Computed values

Q: What does r²SCAN+rVV10 give for the reaction C4H12NOSi* + H2 → C4H13NOSi + H* at a full inhibitor layer of bis(dimethylamino)dimethylsilane (bound by SiMe2(NMe2)2 + H* → SiC4H12N* + C2H7N; 1.7 per nm²) on a-HfO2 (6.7 OH/nm²) (A = 1.19 nm² per cell) (remark: one patch of a glass that a learned potential made)?
A: The length of the H-Hf bond created by the reaction, measured in the product is 1.91 Å.